First-principles data

r2SCAN+U+rVV10 predicts that monoclinic Cu2(OH)3Cl (P21/m, #11) has a largest local spin moment inside an integration sphere of 0.74 μB and an energy change from the most favourable altermagnetic order to the most favourable competing order of -3.3 meV per magnetic atom.
r2SCAN+rVV10 predicts that RbCmS2 (P63/mmc) has a largest local spin moment inside an integration sphere of 6.70 μB and an energy change from the most favourable altermagnetic order to the most favourable competing order of -10 meV per magnetic atom.
r2SCAN+U predicts that Cs2MnP4O12 (P21/c) has a largest local spin moment inside an integration sphere of 4.32 μB and an energy change from the most favourable altermagnetic order to the most favourable competing order of -1.0 meV per magnetic atom.
r2SCAN predicts that trigonal CaIrAsO6 (P-31c, #163) has a largest local spin moment inside an integration sphere of 0.82 μB.